DFT results

With DFT (r2SCAN), we obtain for HfZr2Rh (P4/mmm) an electric field gradient V_zz at Hf of 18.6 ×10²¹ V/m², an EFG asymmetry (Hf) of 0.00, an absolute value of eQV_zz/h at the hafnium nucleus of 1518 MHz, a highest NQR transition frequency for Hf of 325 MHz, an electric field gradient V_zz at Zr of 1.12 ×10²¹ V/m² and an EFG asymmetry (Zr) of 0.00.
With DFT (r2SCAN), we obtain for Hf₃GeAs₂ (Immm) an electric field gradient V_zz at Ge of 1.26 ×10²¹ V/m², an EFG asymmetry (Ge) of 0.11, an absolute value of eQV_zz/h at the germanium nucleus of 5.97 MHz, a highest NQR transition frequency for Ge of 0.994 MHz, an electric field gradient V_zz at As of -1.02 ×10²¹ V/m² and an EFG asymmetry (As) of 0.11.
With DFT (r2SCAN), we obtain for CrSnSeF₂ (P4/mmm) an electric field gradient V_zz at Cr of -3.86 ×10²¹ V/m², an EFG asymmetry (Cr) of 0.00, an absolute value of eQV_zz/h at the chromium nucleus of 14.0 MHz, a highest NQR transition frequency for Cr of 6.99 MHz, an electric field gradient V_zz at Sn of 21.7 ×10²¹ V/m² and an EFG asymmetry (Sn) of 0.00.
Calculations on Ca2NiPd4Ge3 (P-4m2) with DFT (r2SCAN) yield an electric field gradient V_zz at Ca of 0.77 ×10²¹ V/m², an EFG asymmetry (Ca) of 0.58, an absolute value of eQV_zz/h at the calcium nucleus of 0.757 MHz, a highest NQR transition frequency for Ca of 0.157 MHz, an electric field gradient V_zz at Ni of -1.47 ×10²¹ V/m² and an EFG asymmetry (Ni) of 0.00.